When the etch step (*Ge)(*Si)(*SiH)GeF + HF(g) + H2O(g) → (*Ge)(*SiH)GeF2 + *SiH + H2O(g) (HF breaking the Ge-Si back bond, with H2O as the proton's relay) on Si0.5Ge0.5(100)-(2×1), with one H on each dimer atom (at the Ge that starts bonded to F at 1.77, Si at 2.40, Si at 2.47 and Ge at 2.44 Å, whose 2.40 Å bond breaks, 1.22 nm² cell) is calculated with transition-state theory on RPBE//r²SCAN+rVV10 (remark: r2SCAN+rVV10 missed its lab check on barriers; one random arrangement of the alloy), the log10(k/s⁻¹) for barrier crossing from the adsorbed state at 25 °C is -20.7, the log10(k/s⁻¹) for barrier crossing from the adsorbed state at 250 °C is -6.9 and the log10(k/s⁻¹) for barrier crossing from the adsorbed state at 600 °C is 0.4.

When the etch step (*NH)(*O)2SiF + HF(g) + NH3(g) → (*O)2SiF2···*NH2 + NH3(g) (HF adding across the Si-N back bond, with NH3 as the proton's relay; NH in place of one of the site's O neighbours) on α-cristobalite SiO2(101) with 4.9 single silanols per nm² (1.63 nm² cell) is calculated with transition-state theory on rev-vdW-DF2//r²SCAN+rVV10 (remark: r2SCAN+rVV10 missed its lab check on barriers; a higher saddle may lie on the way; the products lie above the transition state; the saddle covers only a later part of the step), the log10(k/s⁻¹) from the adsorbed state at 25 °C is 2.3, the log10(k/s⁻¹) from the adsorbed state at 250 °C is 6.7 and the log10(k/s⁻¹) from the adsorbed state at 600 °C is 9.1.

When the reaction Ga(C2H5)3(g) → Ga(C2H5)2* + C2H5* (dissociative adsorption; Ga(C2H5)2 goes to the N atom and C2H5 to the In atom) at two bonded surface atoms (bare In and bare N) on clean InN(11-20) (1.40 nm² cell) is calculated with transition-state theory on rev-vdW-DF2//r²SCAN+rVV10 (remark: r2SCAN+rVV10 missed its lab check on barriers), the log10(k/s⁻¹) from the adsorbed state at 400 °C is 10.9, the log10(k/s⁻¹) from the adsorbed state at 550 °C is 11.3 and the log10(k/s⁻¹) from the adsorbed state at 700 °C is 11.5.

We ran transition-state theory on HSE06-D3(BJ)//r²SCAN+rVV10 on the reaction N-H* + N-Al(NH2)2* → (N)2Al(NH2)* + NH3 (condensation; following N-H* + AlMe3 → N-AlMe2* + CH4 and then N-AlMe2* + NH3 → N-AlMe(NH2)* + CH4 and then N-AlMe(NH2)* + NH3 → N-Al(NH2)2* + CH4; the grafted Al is bonded to one N and one NH2 of the surface) on NH2/H-terminated AlN(10-10) (one NH2 per surface Al, one H per surface N) (computational cell spanning 0.93 nm^2) (remark: not checked against measurements; may be largely strain; the products lie above the transition state) and found that its common logarithm of the barrier-crossing rate coefficient in s⁻¹ at 100 °C is 6.0, its common logarithm of the barrier-crossing rate coefficient in s⁻¹ at 200 °C is 7.5, its common logarithm of the barrier-crossing rate coefficient in s⁻¹ at 300 °C is 8.4 and its common logarithm of the barrier-crossing rate coefficient in s⁻¹ at 400 °C is 9.1.

We ran transition-state theory on rev-vdW-DF2//r²SCAN+rVV10 on the reaction O-H* + WCl6 → O-WCl5* + HCl (first ligand exchange) on hydroxylated α-Al2O3(0001), with 15.3 bridging OH per nm² (1.37 nm² cell) (remark: r2SCAN+rVV10 missed its lab check on barriers; a higher saddle may lie on the way; the saddle covers only a later part of the step) and found that its log₁₀ k from the initial state at 100 °C, with k in s⁻¹ is 10.3, its log₁₀ k from the initial state at 200 °C, with k in s⁻¹ is 10.9, its log₁₀ k from the initial state at 300 °C, with k in s⁻¹ is 11.2 and its log₁₀ k from the initial state at 400 °C, with k in s⁻¹ is 11.5.

When the etch step (*Si)2(*SiBr)SiBr + Cl(g) → (*Si)2SiBrCl + *SiBr• (Cl• breaking the Si-Si dimer bond) on Si(100)-(2×1) slab fully Br-capped at the dimers, one Br per dimer atom (in-plane supercell area: 1.18 nm2) is calculated with transition-state theory on HSE06-D3(BJ)//r²SCAN+rVV10 (remark: this method missed its lab check on barriers; a barrierless path may exist; semilocal DFT tends to lower or remove radicals' barriers), the log10(k/s⁻¹) from the adsorbed state at 25 °C is 5.2, the log10(k/s⁻¹) from the adsorbed state at 250 °C is 8.3 and the log10(k/s⁻¹) from the adsorbed state at 600 °C is 10.0.

We ran transition-state theory on HSE06-D3(BJ)//r²SCAN+rVV10 on the etch step (*Ge)SiH2F + HF(g) + H2O(g) → *GeH + H2O(g) + SiH2F2(g) (HF breaking the last Si-Ge back bond, with H2O as the proton's relay) on (111) surface of germanium with every outermost atom terminated by a single hydrogen atom (lateral cell size: 1.25 nm²) (remark: r2SCAN+rVV10 missed its lab check on barriers) and found that its log10(k/s⁻¹) for barrier crossing from the adsorbed state at 25 °C is -2.6, its log10(k/s⁻¹) for barrier crossing from the adsorbed state at 250 °C is 2.7 and its log10(k/s⁻¹) for barrier crossing from the adsorbed state at 600 °C is 5.5.

We ran transition-state theory on HSE06-D3(BJ)//r²SCAN+rVV10 on the reaction O-InEt2* + H2O → O-InEt(OH)* + C2H6 (co-reactant's ligand exchange; following O-H* + InEt3 → O-InEt2* + C2H6; the grafted In is bonded to one O and one OH of the surface) on hydroxylated rutile SnO2(110), with 4.7 terminal OH and 4.7 bridging OH per nm² (1.29 nm² cell) (remark: r2SCAN+rVV10 missed its lab check on barriers; a higher saddle may lie on the way; sensitive to the slab's thickness) and found that its log10(k/s⁻¹) from the adsorbed state at 300 °C is 4.8 and its log10(k/s⁻¹) from the adsorbed state at 400 °C is 6.0.

When the reaction C(CH3)3* → H* + CH2C(CH3)2(g) (β-hydride elimination; the group's β H atom goes to a surface As atom that is bonded to its site) at two bonded surface atoms (Ga-C(CH3)3 and bare As) on otherwise bare GaAs(111)A-(2 × 2) surface (1.66 nm² simulation cell) is calculated with transition-state theory on HSE06-D3(BJ)//r²SCAN+rVV10 (remark: not checked against measurements), the base-10 logarithm of the barrier-crossing rate constant in s⁻¹ at 400 °C is 0.5, the base-10 logarithm of the barrier-crossing rate constant in s⁻¹ at 550 °C is 2.8 and the base-10 logarithm of the barrier-crossing rate constant in s⁻¹ at 700 °C is 4.4.

When the etch step (*N)2(*NH)Si(NH2) + HF(g) + H2O(g) → (*N)2(*NH)SiF + H2O(g) + NH3(g) (HF replacing NH2, with H2O as the proton's relay) on β-Si3N4(0001) with 6.0 × 10^14 cm⁻² NH2 and 6.0 × 10^14 cm⁻² NH (in-plane supercell area: 1.50 nm2) is calculated with transition-state theory on rev-vdW-DF2//r²SCAN+rVV10 (remark: r2SCAN+rVV10 missed its lab check on barriers; a lower path may exist), the log10(k/s⁻¹) from the adsorbed state at 25 °C is -8.8, the log10(k/s⁻¹) from the adsorbed state at 250 °C is 0.7 and the log10(k/s⁻¹) from the adsorbed state at 600 °C is 5.9.

When the reaction O-H* + SiH3(NiPr2) → O-SiH3* + HNiPr2 (first ligand exchange) on hydroxylated monoclinic HfO2 (-111) with terminal OH, bridging OH and H2O densities of 2.3, 2.3 and 2.3 nm⁻² respectively (1.31 nm² simulation cell) is calculated with transition-state theory on r²SCAN+rVV10 (remark: this method missed its lab check on barriers; a higher saddle may lie on the way; the products lie above the transition state), the log10(k/s⁻¹) from the adsorbed state at 100 °C is 9.7, the log10(k/s⁻¹) from the adsorbed state at 200 °C is 10.1, the log10(k/s⁻¹) from the adsorbed state at 300 °C is 10.4 and the log10(k/s⁻¹) from the adsorbed state at 400 °C is 10.6.

We ran transition-state theory on ωB97M-V//r²SCAN+rVV10 on the reaction O-Sn(OMe)3* + H2O → O-Sn(OH)(OMe)2* + MeOH (co-reactant's ligand exchange; following O-H* + Sn(OMe)4 → O-Sn(OMe)3* + MeOH; the grafted Sn is bonded to one O and one OH of the surface) on hydroxylated wurtzite ZnO(0001), with 5.6 bridging OH per nm² (1.08 nm² cell) (remark: r2SCAN+rVV10 missed its lab check on barriers; a higher saddle may lie on the way; the barrier may be largely the molecule's release from another site; the polar slab has an unscreened field; the products lie above the transition state) and found that its log10(k/s⁻¹) from the adsorbed state at 400 °C is 7.6.

We ran transition-state theory on HSE06-D3(BJ)//r²SCAN+rVV10 on the ligand transfer F* + Hhfac → hfac* + HF, which hands hfac to a top Al atom (originally bonded to 5 F) on α-AlF3(11-20) (1.39 nm² cell) (remark: r2SCAN+rVV10 missed its lab check on barriers) and found that its log10(k/s⁻¹) from the adsorbed state at 150 °C is -2.8, its log10(k/s⁻¹) from the adsorbed state at 250 °C is 0.4 and its log10(k/s⁻¹) from the adsorbed state at 350 °C is 2.5.

When the reaction SiH3* + H* → SiH2* + H2(g) (elimination from an adsorbed fragment; the group's H leaves with the other site's H) at the two atoms of one dimer (Si-SiH3 and Si-H) on otherwise H-terminated 3C-SiC(001)-(2×1) surface (1.52 nm² simulation cell) is calculated with transition-state theory on rev-vdW-DF2//r²SCAN+rVV10 (remark: not checked against measurements), the base-10 logarithm of the barrier-crossing rate constant in s⁻¹ at 1100 °C is 3.8, the base-10 logarithm of the barrier-crossing rate constant in s⁻¹ at 1350 °C is 5.3 and the base-10 logarithm of the barrier-crossing rate constant in s⁻¹ at 1600 °C is 6.4.

We ran transition-state theory on HSE06-D3(BJ)//r²SCAN+rVV10 on the reaction O-Sn(tBu)(NMe2)2* + H2O → O-Sn(tBu)(NMe2)(OH)* + HNMe2 (co-reactant's ligand exchange; following O-H* + Sn(tBu)(NMe2)3 → O-Sn(tBu)(NMe2)2* + HNMe2; the grafted Sn is bonded to one O of the surface) on hydroxylated bixbyite In2O3(111), with 3.4 bridging OH per nm² (1.78 nm² cell) (remark: r2SCAN+rVV10 missed its lab check on barriers; a higher saddle may lie on the way) and found that its log10(k/s⁻¹) from the adsorbed state at 300 °C is 2.3 and its log10(k/s⁻¹) from the adsorbed state at 400 °C is 3.8.